Calculated properties

Compound & Symmetry & Theory & Remark & Result \\
\hline
IrZnNaH₆ & F4̄3m & SCAN & - & mh* (harmonic average over directions) 0.712 mₑ \\
PuCs₂Br₃Cl₃ & P1 & GGA-PBEsol & doubtful: the gap is so narrow that the bands may be inverted & mh* (harmonic average over directions) 4.308 mₑ \\
cadmium diarsenate (Cd₂As₂O₇) & C2/c & GGA-PBEsol & doubtful & mh* (harmonic average over directions) 1.618 mₑ \\
AlNaPoTe & Ima2 & SCAN+rVV10 & doubtful & mh* (harmonic average over directions) 0.457 mₑ \\
Fr2KIBr2 & C2/m & GGA-PBEsol & doubtful & mh* (harmonic average over directions) 1.809 mₑ \\
Zn₅Cd₂S₄Se₃ & R3m & r²SCAN & - & mh* (harmonic average over directions) 0.485 mₑ \\
CdRbP & P6̄m2 & r²SCAN & - & mh* (harmonic average over directions) 0.210 mₑ \\
Cd₃ZnBe₂Te₆ & P1 & r²SCAN & - & mh* (harmonic average over directions) 0.324 mₑ; Hill shear modulus 22.13 GPa; isotropic Young's modulus in the Voigt–Reuss–Hill (VRH) scheme 57.37 GPa; highest Γ-point phonon frequency of the simulation cell 439.5 1/cm; alloy formation enthalpy from the Cc parent compounds BeCd₂Te₃ and BeZn₂Te₃ 4.525 meV/atom; νH 0.296 \\